Crystal  Space group  System  Method  Remark  Result
Au2Ag6Sb(010)  Immm  4.3 Å film  DFT-HSE06  -  D(E) averaged from about 0.2 eV below to about 0.2 eV above EF 0.294 states/eV per atom
Ca2Zn7Al  P-4m2  -  HSE12s  -  D(E) averaged from about 0.4 eV below to about 0.4 eV above EF 0.423 states/eV per atom
Ta5Nb4Pt(101)  P4/mmm  9.6 Å film  DFT-HSE06  doubtful: it includes the strain energy of another functional's geometry  E_surf 2.69 J/m²
Bi5SbS4Te5  P3m1  -  DFT (LDA)  -  calculated E_gap (HOMO-LUMO) 0.160 eV
Al3B5N5P3  Cm  ultrathin sheet, 1 layer  optB88-vdW  -  me* 0.66 m_e
Mg26SnTe27  F-43m  -  PBEsol0  -  calculated widest DOS gap near the Fermi level EF 2.451 eV; calculated E_gap (HOMO-LUMO) 2.451 eV
BaCaCdSb2(100)  Cmc21  4.7 Å film  DFT-r2SCAN  -  electron affinity 2.88 eV
MgPtNiAl  F-43m  -  DFT-PBEsol  -  bulk elastic modulus 151 GPa